[PBE] Ga2NP in P-4m2: density ρ = 4.794 g cm⁻³, average nearest-neighbor distance = 2.128 Å, a-axis length = 3.568 Å, lattice parameter c = 5.020 Å, Ga-site bond length averaged over the 4 nearest neighbours = 2.188 Å